Computed values

formula  symmetry  case  functional  remark  result
ilmenite-type TiNiO<sub>3</sub>  -  vacancy-mediated oxygen self-diffusion, ion charge: -2, path: the easiest  r2SCAN+U on a learned potential's paths  -  migration barrier 0.95 eV
Ge  -  diffusion of interstitial copper, diamond-cubic, q=+1  RPA+ on r2SCAN's orbitals  The lowest form's or the saddle's largest moves, in the smaller cell and then in HSE06, add up to over 0.8 Å, so HSE06's value is less sure; In this method r2SCAN's two structures are level within 0.03 eV, so they probably aren't its own minimum and saddle, and its own barrier may be higher  migration barrier (in all three dimensions) 0.01 eV
In<sub>2</sub>O<sub>3</sub>  -  migration of the C<sub>O</sub>–V<sub>O</sub> pair, bixbyite, q=0  HSE06  r2SCAN's barrier changed by -0.36 eV from the smaller supercell to the larger, so it may not be converged in the cell's size; this method missed its lab check  migration barrier (at least along [1 1 1]) 1.96 eV
BN  -  diffusion of interstitial ruthenium, zinc-blende, q=+1, unpaired electrons: 1  HSE06  this method missed its lab check  migration barrier (in all three dimensions) 2.34 eV
rhombohedral Al<sub>2</sub>O<sub>3</sub>  R-3c  diffusion of interstitial iron, corundum, q=+3, unpaired electrons: 1  HSE06  1 of the search's elastic bands or relaxations gave no result, which could hide a lower path; If the spin changes on the way, to 3 unpaired electrons, the barrier in r2SCAN in the smaller cell could be as low as 3.35 eV; If the spin changes on the way, to 5 unpaired electrons, the barrier in r2SCAN could be as low as 2.87 eV; In HSE06 the form with 5 unpaired electrons is 0.38 eV lower, and its own barrier is 2.80 eV  migration barrier (along [0 0 1]) 3.62 eV
GaN  -  diffusion of interstitial iron, wurtzite, q=+2, unpaired electrons: 4  HSE06  this method missed its lab check  migration barrier (within the (0 0 1) plane) 0.98 eV
GaSb  -  Ni migration by the interstitial mechanism, zinc-blende, charge 0  RPA+ on r2SCAN's orbitals  -  migration barrier (in all three dimensions) 0.43 eV
BAs  -  diffusion of interstitial lithium, zinc-blende, q=+1  HSE06  this method missed its lab check  migration barrier (in all three dimensions) 1.40 eV